MS-B86bl gives a Pb-on-In substitution (Pb_In) in In3Au3Sb (R-3, no. 148) (substituted fraction x = 1/12) (remark: doubtful: it includes the strain energy of another functional's geometry) a ΔE_sub of 0.23 eV.

DFT (r2SCAN) predicts that an As-on-N substitution (As_N) in GaZr3N2 (P63/mmc, no. 194) (substituted fraction x = 1/12) has a ΔE_sub of 3.67 eV.

PET-OMAD-S (machine-learned potential) predicts that a S-on-Se substitution (S_Se) (next to 2 Ga and 2 In) in ordered In1.5Ga1.5Se4 (R-3m, no. 166) (substituted fraction x = 1/16) has a ΔE_sub of -0.12 eV.

SevenNet-0 (machine-learned potential) predicts that a Fe-on-Co substitution (Fe_Co) (site 3 of 4) in Co9MoTa2 (P4/mmm, no. 123) (substituted fraction x = 1/36) has a ΔE_sub of 0.00 eV.

hybrid DFT (HSE06) predicts that Mn substituting for Ru in Ba2LaRuO6 (P-1) (1 in 4) (remark: not the ground state; doubtful: it includes the strain energy of another functional's geometry) has a ΔE_sub of 0.23 eV.

DFT (PBEsol) predicts that a Bi-on-Se substitution (Bi_Se) (next to 3 Cd and 1 Ga) in GaCd2AgS2Se2 (Cm, no. 8) (substituted fraction x = 1/8) has a ΔE_sub of 2.15 eV.

BLYP gives an Ag-on-Bi substitution (Ag_Bi) in TaBiBa2O6 (R-3, no. 148) (substituted fraction x = 1/4) (remark: doubtful: it includes the strain energy of another functional's geometry) a ΔE_sub of 3.21 eV.

MS0 gives a B-on-Sn substitution (B_Sn) in 1T-SnSe2 (P-3m1, no. 164) (substituted fraction x = 1/9) (remark: doubtful: it includes the strain energy of another functional's geometry) a ΔE_sub of 2.16 eV.

DFT (r2SCAN) gives S substituting for Se (site 4 of 8) in Cd4HgZn3Se8 (P3m1) (1 in 24) a ΔE_sub of -0.22 eV.

rVV10 gives a Bi-on-Sn substitution (Bi_Sn) (site 1 of 3) in Sn4Ag3MgBa2 (C222, no. 21) (substituted fraction x = 1/12) (remark: doubtful: it includes the strain energy of another functional's geometry) a ΔE_sub of 0.04 eV.

DFT (PBEsol) gives a Ca-on-Zr substitution (Ca_Zr) in monoclinic ZrO2 (P21/c, no. 14) (substituted fraction x = 1/8) a ΔE_sub of 6.54 eV.

SCAN predicts that a P-on-O substitution (P_O) (site 2 of 2) in GeO2 (I-4, no. 82) (substituted fraction x = 1/24) (remark: doubtful: it includes the strain energy of another functional's geometry) has a ΔE_sub of 3.95 eV.

HSE06+D3(BJ) gives a S-on-Sb substitution (S_Sb) in SbAsTe3 (C2/m, no. 12) (substituted fraction x = 1/6) (remark: doubtful: it includes the strain energy of another functional's geometry) a ΔE_sub of 1.50 eV.

DFT-LDA gives a Ga-on-Ge substitution (Ga_Ge) in orthorhombic perovskite ZnGeO3 (substituted fraction x = 1/8) (remark: doubtful: it includes the strain energy of another functional's geometry) a ΔE_sub of 1.41 eV.

DFT (PBEsol) predicts that a Lu-on-Sc substitution (Lu_Sc) in Rh4Sc (C2/m, no. 12) (substituted fraction x = 1/6) has a ΔE_sub of 0.41 eV.

hybrid DFT (HSE06) gives a Cd-on-Fe substitution (Cd_Fe) in FeRb3O3 (C2/m, no. 12) (substituted fraction x = 1/4) a ΔE_sub of 3.44 eV.

optB88-vdW predicts that an Au-on-Hg substitution (Au_Hg) (site 1 of 2) in ordered Cd0.5Hg0.5Se (P1, no. 1) (substituted fraction x = 1/8) (remark: doubtful: it includes the strain energy of another functional's geometry) has a ΔE_sub of 1.06 eV.

MACE-MPA-0 (machine-learned potential) predicts that a Cd-on-Ir substitution (Cd_Ir) in IrNb (P4/mmm, no. 123) (substituted fraction x = 1/16) has a ΔE_sub of 1.91 eV.

MACE-MPA-0 (machine-learned potential) predicts that an In-on-Sn substitution (In_Sn) (next to 4 Au and 2 Sb) in Sn3AuSb2 (I4/mmm, no. 139) (substituted fraction x = 1/15) has a ΔE_sub of -0.04 eV.

DFT (r2SCAN) gives a P-on-S substitution (P_S) (site 2 of 2) in ordered AgInS1.5Te0.5 (C2, no. 5) (substituted fraction x = 1/12) a ΔE_sub of 1.63 eV.

vdW-DF2 predicts that a S-on-P substitution (S_P) (site 5 of 5) in ordered Ga0.625Al0.375P0.625As0.375 (Pm, no. 6) (substituted fraction x = 1/10) has a ΔE_sub of -0.02 eV.

DFT (PBEsol) predicts that a Mn-on-Ni substitution (Mn_Ni) in NiTi4C2 (Cmcm, no. 63) (substituted fraction x = 1/6) has a ΔE_sub of 0.95 eV.

hybrid DFT (HSE06) predicts that a P-on-Ge substitution (P_Ge) (site 5 of 5) in ordered Ge2.5Si1.5C3 (Cm, no. 8) (substituted fraction x = 1/20) has a ΔE_sub of 0.53 eV.

r2SCAN+rVV10 predicts that a Pb-on-P substitution (Pb_P) (site 1 of 5) in BeP2 (C2/c, no. 15) (substituted fraction x = 1/16) (remark: doubtful) has a ΔE_sub of 2.59 eV.

DFT (PBEsol) predicts that a Si-on-Ga substitution (Si_Ga) in GaIrCa2O6 (C2/m, no. 12) (substituted fraction x = 1/4) has a ΔE_sub of -2.59 eV.

rVV10 predicts that Mo substituting for Hg in cinnabar (HgS) (P3221) (1 in 12) (remark: doubtful) has a ΔE_sub of 0.90 eV.

DFT (PBEsol) gives a vanadium-on-Nb substitution in NbAs2 (C2/m, no. 12) (substituted fraction x = 1/16) a ΔE_sub of 0.56 eV.

r2SCAN+D3(BJ) gives a Si-on-O substitution (Si_O) (5-fold site) in SnCd2O4 (Pbam, no. 55) (substituted fraction x = 1/16) a ΔE_sub of 7.32 eV.

hybrid DFT (HSE06) predicts that Re substituting for Hf in HfO2 (P42/nmc) (1 in 16) (remark: doubtful: two programs disagree under PBEsol) has a ΔE_sub of 8.28 eV.

PET-OMat-S+D3(BJ) (machine-learned potential) gives a P-on-In substitution (P_In) in 3R-InAgO2 (substituted fraction x = 1/7) a ΔE_sub of 1.06 eV.

SevenNet-0 (machine-learned potential) predicts that a Co-on-Ni substitution (Co_Ni) in NiZrB4 (Cmmm, no. 65) (substituted fraction x = 1/4) has a ΔE_sub of -0.46 eV.

hybrid DFT (HSE06) gives a Ti-on-Hf substitution (Ti_Hf) in HfGeO4 (P4/nbm, no. 125) (substituted fraction x = 1/8) a ΔE_sub of 2.55 eV.